formula  functional  work of separation [J m-2]  shortest interfacial contact distance [angstrom]  interface dipole [eV]
barium zincate (01-12) [P3121] on a CuRhO2(01-12) [R-3m] substrate  r2SCAN+rVV10  1.74  2.04  -0.46